Simulation summary

trigonal magnesium germanium nitride in P3m1, #156
functional: DFT (LDA)
remark: doubtful
hole mass (harmonic mean over directions): 0.496 m_e

HfSiO4 in C2
functional: PBE+U
remark: doubtful
hole mass (harmonic mean over directions): 2.074 m_e

monoclinic YScAlN<sub>3</sub> in Cm, #8, +1% uniaxial strain along [010]
functional: DFT-r2SCAN
hole mass (harmonic mean over directions): 0.436 m_e
energy relative to the unstrained cell: 1.013 meV/atom
uniaxial stress, positive in tension: 2.877 GPa

monoclinic Sc<sub>5</sub>Al<sub>3</sub>N<sub>8</sub> in C2/m, #12
functional: DFT-r2SCAN
hole mass (harmonic mean over directions): 0.438 m_e